Compound	Space group	Theory	Remark	Result
K2AgF4 (potassium tetrafluoroargentate(II))	No. 64	r2SCAN meta-GGA	has imaginary modes; may be too low, without LO-TO splitting	max. phonon frequency 433 1/cm
Ge4Se3S	No. 2	r2SCAN and r2SCAN+rVV10	-	static dielectric constant κ 19.0